the gas-phase reaction SbH → Sb + H was studied in PBE0-D3(BJ), where its Sb-H distance to the leaving ligand in the reactant equals 1.716 Å, its total Wiberg-Mayer bond order to the leaving ligand equals 0.99, its relaxed force constant of the bond that breaks equals 221 N/m, its Bader charge on the leaving ligand in the reactant equals -0.33 e and its electronic dissociation energy to unrelaxed fragments equals 251 kJ/mol.